First-principles data

compound; space group; case; theory; result
B₆P₅As; Cm, #8; neutral arsenic self-interstitial, supercell of 24 atoms; DFT (r2SCAN); theoretical energy gap between occupied and unoccupied states 0.000 eV
Ir8SiGe3; Pm; -; DFT (r2SCAN); volume 14.1 Å³ per atom
AuAg₅ (110); P4/mmm, #123; 4.1 Å slab; DFT (r2SCAN); average DOS within approximately ±0.2 eV of the Fermi level 0.259 states/eV per atom
monoclinic AlNbO₄ (110); -; 10.7 Å slab; DFT (LDA); VBM depth below vacuum 7.37 eV